GdRe$_3$B$_2$ in P6/mmm, no. 191 by DFT (r2SCAN) -> largest atom-resolved magnetic moment 7.09 Bohr magnetons, net magnetization 0.95 T, unsigned degree of spin polarisation at E$_F$ 13 %, magnetic energy difference ΔE = E$_{other}$ − E$_{FM}$ (lowest-energy other order) 8 meV per magnetic atom